DFT results

## the gas-phase oxidative addition Rh(EtCp)(CO) + HCl → RhH(EtCp)Cl(CO)
r²SCAN-D4//ωB97X-D3(BJ) results
remark: the same calculation in ωB97M-V missed its lab check on transition metals' reaction enthalpies
ΔH_rxn at 298 K: -183.0 kJ/mol

## InGaZnO4 quenched into the amorphous state at 3 K ps⁻¹, O atom (bonded to 1 In, 2 Ga and 1 Zn at 1.89 to 2.22 Å), defect-free quenched configuration #2
LAK on r²SCAN geometries results
remark: such values missed their lab check; a learned potential made the glass
NQCC C_Q for ¹⁷O: -1.96 MHz

## the reaction CCHCHCCHCC* → CHCHC* + CCHCC* on Ru(10-15)
optB88-vdW//rev-vdW-DF2 results
remark: the same calculation in rev-vdW-DF2 missed its lab check
energy barrier for the surface reaction from the adsorbed initial state: 1.28 eV

## amorphous In-Ga-Zn oxide (In:Ga:Zn = 2:2:1), O atom (bonded to 2 Ga and 1 Zn; 3.81 Å from the defect) at interstitial H (charge +1; as a hydroxyl; nearest metals Ga at 2.4 Å, In at 2.5 Å, Zn at 2.8 Å, Ga at 2.9 Å and In at 3.4 Å)
r2SCAN results
remark: not checked against measurements; a learned potential made the glass; without the cell's charged background, about 0.2 eV higher per unit of positive charge; with the core hole its sign may differ
ΔEB(O 1s, initial state) with respect to the pristine-film O average: 0.03 eV
initial-state chemical shift of the O 1s XPS binding energy from the same atom's defect-free value: 0.21 eV

## the gas-phase ion-pair formation e⁻ + HfOF2 → HfF2⁺ + O⁻ + e⁻
PBE0-D3(BJ)//ωB97X-D3(BJ) results
remark: not checked against measurements
minimum energy thermochemically required for the reaction at 0 K: 13.01 eV

## Yb-doped monoclinic HfO2 (P21/c) with Yb on 18.8% of cation sites and charge-compensating vacancies on 4.69% of O sites, relaxed lattice parameters and positions (zero stress), one Hf26Yb6O61 SQS, no configurational averaging
r²SCAN+rVV10 results
remark: not checked against measurements
B_VRH: 184 GPa
Hill-averaged shear modulus: 90 GPa

## (111) facet of polar orthorhombic Hf0.5Zr0.5O2 (space group Pca21), polar axis c, with water at a chemical potential of -1.0 eV from a free molecule's energy at 0 K, lowest termination found, mean of both sides, with H⁺ taken off on the polarization's positive face and H⁺ added on its negative one
r²SCAN+rVV10 results
remark: this method missed its lab check
surface energy: 1.11 J/m²

## tetragonal (P42/nmc) Hf0.5Zr0.5O2 with Y on 12.5% of the cation sites and W on 6.25% of the cation sites, stress-free, one quasi-random Hf13Zr13Y4W2O64 cell
PBEsol results
remark: not checked against measurements; the tetragonal cell is distorted, and is tetragonal only on average
calculated band gap (counting any defect levels): 3.01 eV

## B33 ZrAl
r²SCAN + Boltzmann transport results
remark: this method missed its lab check
phonon-limited electrical resistivity along a at 673 K: 40.9 micro-ohm cm
ρb(673 K), phonon-limited: 109 micro-ohm cm
electrical resistivity due to phonon scattering at 673 K, current along c: 94.8 micro-ohm cm
orientationally averaged phonon-limited resistivity at 673 K: 67.9 micro-ohm cm

## the reaction CCHCHC(C)CHC* → CCHCHCCHC* + C* on Ir(111)
r²SCAN+rVV10//rev-vdW-DF2 results
remark: the same calculation in rev-vdW-DF2 missed its lab check; the saddle is mainly another motion than the bond's breaking
energy barrier for the surface reaction from the adsorbed initial state: 1.42 eV

## amorphous In-Ga-Zn-O (In:Ga:Zn = 2:1:3), O atom (neighbours Ga at 1.90 Å (which has 4 O), Zn at 2.00 Å (4 O), Zn at 2.10 Å (4 O), In at 2.20 Å (3 O); 3.19 Å from the defect) at an O vacancy (charge +1; the missing O was bonded to 2 In and 2 Zn; nearest metals In at 1.9 Å, Zn at 2.1 Å, In at 2.4 Å, Zn at 2.5 Å and Zn at 3.5 Å)
LAK on r²SCAN geometries results
remark: a learned potential made the glass; this form is never the stable one in HSE06
local s spin magnetization inside the PAW sphere: 0.005 electrons
l = 1 projected spin population in the atom's PAW augmentation sphere: 0.050 electrons

## H-covered Si(001)-2×1 with unrebonded SB steps, reaction Si3H8(g) + H* → Si2H5* + SiH4(g) (exchange with a surface group; the molecule's Si atom gives one of its own H atoms to the leaving group, and takes the surface's) at a surface Si atom at a step's edge, 4.73 nm² cell
transition-state theory on ωB97M-V//r²SCAN+rVV10 with a CCSD(T) cluster correction results
remark: not checked against measurements
log10 of the reaction rate per free site in s⁻¹ from the gas at 1 Torr and 400 °C: -8.6
log10 of the reaction rate per free site in s⁻¹ from the gas at 1 Torr and 600 °C: -6.2
log10 of the reaction rate per free site in s⁻¹ from the gas at 1 Torr and 800 °C: -4.7
log10 of the reaction rate per free site in s⁻¹ from the gas at 1 Torr and 1000 °C: -3.7
log k (base 10, s⁻¹) referenced to the adsorbed state, T = 400 °C: -0.7
log k (base 10, s⁻¹) referenced to the adsorbed state, T = 600 °C: 2.3

## gas-phase dissociative electron attachment e⁻ + W(iPr)F5 → W(iPr)F4 + F⁻
ωB97M-V//ωB97X-D3(BJ) results
remark: not checked against measurements
minimum energy thermochemically required for the reaction at 0 K: 0.87 eV

## surface reaction CHNH_ads → CNH_ads + H_ads on NiSi(010) terminated by both Ni and Si atoms (axis convention b < a < c)
RPBE//rev-vdW-DF2 results
energy barrier for the surface reaction from the adsorbed initial state: 1.35 eV

## rutile TiO2 with 1 Sr for Ti and 2 interstitial H in 16 formula units, lowest arrangement found, stress-free, space group P1, the ideal rutile cell's axes a ≤ b, single domain at 0 K and fixed strain
r²SCAN+rVV10 with PBEsol's Born charges and ε∞ results
remark: this method missed its lab check; the rutile cell can't hold a distortion that may lower it; undoped rutile TiO2 comes out much too soft
static relative permittivity εr (lowest principal value): 93.7
middle eigenvalue of ε_static: 110
maximum principal static relative permittivity: 152

## amorphous In-Ga oxide (In:Ga = 1:1), Ga atom (neighbours O at 1.78, 1.79 and 1.90 Å; nearest metal In at 2.93 Å; 1.79 Å from the defect) at an O vacancy (charge +1; the missing O was bonded to 1 In and 2 Ga; nearest metals In at 1.5 Å, Ga at 1.8 Å, Ga at 3.5 Å, Ga at 3.5 Å and In at 3.5 Å)
HSE06 on r²SCAN geometries results
remark: a learned potential made the glass; this form is never the stable one in HSE06
local s spin magnetization inside the PAW sphere: 0.029 electrons
l = 1 projected spin population in the atom's PAW augmentation sphere: 0.064 electrons
d spin density integrated over the atom's PAW sphere: 0.017 electrons